Simulation summary

DFT-HSE06 predicts that Ga on As's site next to Ga on As's site in zinc-blende GaAs [F-43m] (charge +1, spin 1/2, about Cs symmetry, nucleus: Ga with 4 Ga at 2.56 to 2.91 Å, part of the defect and with the most spin) (remark: the ground state is unsure; the isotropic part lacks core polarization) has a smallest-magnitude principal value of the ⁶⁹Ga hyperfine tensor of -21.4 MHz, an intermediate-magnitude principal value of the ⁶⁹Ga hyperfine tensor of -256 MHz and a gallium-69 hyperfine parameter along the principal axis of strongest coupling of -274 MHz.